reaction SiH3Cl* → SiH3* + Cl* on Si-terminated C54-TiSi2(111) precovered with 10.3 Cl per nm², A = 1.36 nm² by optB88-vdW//rev-vdW-DF2 (remark: the same calculation in rev-vdW-DF2 missed its lab check on clean surfaces' barriers; the layer has a lower arrangement that the search missed; the barrier may be too high, as the path starts above the reactants' lowest state; the surface itself rearranges; counts from the reactant's rearranged layer; the top may be too high, as its layer is in a higher form than the reactant's; may include a further rebuilding of the surface) -> energy of the transition state relative to the gas-phase reactant 2.12 eV